DFT-HSE06 gives ZnPt2O5 (space group C2/m) an energy of formation of -0.7 eV per atom.